Simulation summary

DFT-r2SCAN predicts that CoFeHo [Imma] (remark: 4f moments left out) has a magnetization M of 1.05 μB per atom. DFT-PBEsol gives V3GeC [Cmcm] a magnetization M of 0.00 μB per atom. r²SCAN+rVV10 gives Ca4NF5 [Immm] a magnetization M of 0.00 μB per atom. DFT-HSE06 predicts that K3Ta3O6(BO3)2 [P-62m] has a magnetization M of 0.00 μB per atom.